{"compound": "Ru_Si at the (131) twin boundary in C54 TiSi2", "system": "most stable site, one solute atom per 0.73 nm², with a the shortest axis and c the longest", "method": "r²SCAN", "shortest Ru-Si distance from the solute [Å]": 2.42, "shortest Ru-Ti distance from the solute [Å]": 2.53, "net Bader charge of the Ru solute [e]": -1.04, "ruthenium solute atomic volume from Voronoi analysis [Å³]": 13.4}